Calculated properties

According to r2SCAN on HSE06 geometries, a F–N defect pair (F$_{\mathrm{O}}$–N$_{\mathrm{O}}$) in hexagonal La$_2$O$_3$ in P$\bar{3}$m1, No. 164 (charge -1, spin 1/2, on the O site with 6 La at a mean 2.73 Å and the O site with 4 La at a mean 2.39 Å, about Cs symmetry, nucleus: La with 6 O at 2.37 to 2.97 Å and 1 N at 2.40 Å, 3.82 Å from the atom with the most spin) (remark: hardly checked against measurements for such a metal; this charge is never the stable one; the defect's images may have set the spin's place; the orbital term is left out, and may be large; the isotropic part lacks core polarization) has a ¹³⁹La isotropic hyperfine coupling constant of 0.41 MHz and an axial component T of the ¹³⁹La A-tensor (A∥ = a$_{iso}$ + 2T) of 5.28 MHz.